{"formula": "dehydrated amorphous SiO2 surface exposing strained silicon atoms and bearing 1.4 free OH groups per square nanometer", "case": "C atom (bonded to H, 2 C and Hf; one of 8 alike) of intact adsorbed Hf(MeCp)2Me(OMe), coverage 0.69 per nm²", "xc": "r2SCAN ΔSCF on r2SCAN+rVV10 geometries", "remark": "not checked against measurements; one small patch, and a learned potential made the glass; the surface is metastable, as it has a lower form", "core-level C 1s binding-energy shift (relative to C bonded to H, 2 C and Hf in gaseous Hf(MeCp)2Me(OMe), a mean over 8 such atoms) [eV]": -0.08, "initial-state part of the C 1s shift (relative to C bonded to H, 2 C and Hf in gaseous Hf(MeCp)2Me(OMe), a mean over 8 such atoms) [eV]": 0.62, "final-state (screening) part of the C 1s shift (relative to C bonded to H, 2 C and Hf in gaseous Hf(MeCp)2Me(OMe), a mean over 8 such atoms) [eV]": -0.70}